DFT results

* Tl2YUS4 (P2/m): HSE06 theoretical band gap 0.8 eV
* Ba<sub>2</sub>AgIn<sub>2</sub> intermetallic (C2/m): r2SCAN plasma frequency 2.21 eV, rms Fermi velocity 3.32 ×10⁵ m/s, resistivity times mean free path 37.0 ×10⁻¹⁶ Ω m², lowest plasma frequency 1.77 eV, highest plasma frequency 2.51 eV, resistivity times mean free path along best axis 30.2 ×10⁻¹⁶ Ω m²